{"formula": "monoclinic Gd(OH)3·H2O", "sg": "#4", "case": "compare: mixture", "xc": "PBEsol against the same mixture", "formation energy with respect to competing phases (PBEsol) [meV atom⁻¹]": 12}
{"formula": "rhombohedral indium monochloride (InCl)", "sg": "#146", "xc": "r2SCAN+rVV10", "computed smallest direct gap [eV]": 1.72}
{"formula": "tetragonal Ac2Pt2Sn", "sg": "#127", "xc": "PBE", "volume per atom [A^3/atom]": 27.2}
{"formula": "triclinic Fe3GeO6", "sg": "#1", "xc": "r2SCAN+U", "ρ [g/cm3]": 5.52, "E_hull (compound itself excluded from the hull) [meV atom⁻¹]": 27}
{"formula": "orthorhombic Au2GdPd2", "sg": "#65", "xc": "r2SCAN", "magnetic moment per atom [μB/atom]": 0.00}
{"formula": "rhombohedral BiCl3Li4S2", "sg": "#166", "xc": "r2SCAN+D4", "ρ [g/cm3]": 3.59, "E_hull (compound itself excluded from the hull) [meV atom⁻¹]": 24}
{"formula": "orthorhombic LiN2Nb", "sg": "#43", "xc": "r2SCAN+rVV10", "magnetic moment per atom [μB/atom]": 0.00}
{"formula": "Y3Pt2", "sg": "R-3", "xc": "r2SCAN", "magnetic moment per atom [μB/atom]": 0.00}
{"formula": "tetragonal Co2HfSc2", "sg": "#139", "xc": "PBE", "maximum magnetic moment on an individual atom [Bohr magnetons]": 0.85, "saturation magnetization [T]": 0.00, "magnitude of the spin polarization at the Fermi level [%]": 0.0, "energy change from FM to the most stable non-FM ordering [meV per magnetic atom]": -8}
{"formula": "tetragonal BaLaNiO4", "sg": "#123", "xc": "r2SCAN", "remark": "the magnetic order is undecided", "magnetic moment per atom [μB/atom]": 0.03}
{"formula": "orthorhombic BrCa2Cl5Cs2", "sg": "#38", "xc": "r2SCAN+rVV10", "formation energy [eV/atom]": -2.59}
{"formula": "LaCoGe", "sg": "I41md", "xc": "r2SCAN", "magnetic moment per atom [μB/atom]": 0.00}
{"formula": "rhombohedral lutetium triiodide (LuI3)", "sg": "#148", "xc": "HSE06", "computed E_g [eV]": 4.03, "lab value": "band gap 4.2 eV"}
{"formula": "tetragonal Ni3PV", "sg": "#129", "xc": "r2SCAN+rVV10", "formation energy [eV/atom]": -0.45}
{"formula": "cubic F6Li2PbYb", "sg": "#225", "xc": "HSE06", "formation energy [eV/atom]": -3.02}
{"formula": "rhombohedral FeO6ScZn3", "sg": "#160", "xc": "r2SCAN+U", "computed E_g [eV]": 1.97}